DFT results

Calculations on B2 cesium auride (under 1 GPa) with LDA yield a calculated smallest direct gap of 1.444 eV.
With PBE, we obtain for SnZnO2 (space group Pm) a formation energy of -1.2 eV per atom.